Simulation summary

Task: estimate the LDA result for Mo₂Ti₃Hf₃N₈ (P2/m).
Answer: electronic density of states near the Fermi level (within about 0.4 eV) 0.486 states/eV per atom

Task: estimate the r²SCAN result for ordered Ba₀.₅Sr₀.₅ (P-3m1).
Answer: volume 61.3 Å^3/atom

Q: What does r²SCAN give for GeSi₈C (11-20) (R3m) (5.6 Å film)?
A: The computed bandgap is 0.00 eV.

Task: estimate the PBEsol result for Zn substituting for Mn (site 3 of 4) in Mn (I-43m) (1 in 29) (remark: doubtful: the cells may be in different spin or electronic states, so their differences needn't come from the stated change).
Answer: substitutional energy 1.41 eV

Q: What does r²SCAN+SOC give for Pd₄W (10-11) (R-3m) (9.5 Å film) (remark: doubtful: it includes the strain energy of another functional's geometry)?
A: The surface energy σ is 1.99 J m-2.

Task: estimate the PBEsol+D3(BJ) result for P substituting for N (site 4 of 4) in In5GaN6 (R3) (1 in 12).
Answer: computed E_gap (HOMO-LUMO) 0.000 eV

Task: estimate the SOGGA result for Ni₄YAs₂ (001) (P4₂/mnm) (3.7 Å film).
Answer: electronic density of states near the Fermi level (within about 0.2 eV) 0.867 states/eV per atom

Q: What does PBEsol give for ordered CuS₀.₅Te₀.₅ (110) (I-42d) (3.9 Å film)?
A: The surface energy σ is 0.42 J m-2.